Simulation summary

Crystal & Symmetry & Functional & States at Fermi level with spin-orbit coupling [per eV per atom] \\
\hline
Ga1 Mg3 Pt12 & P4/mmm & DFT-r2SCAN & 0.86 \\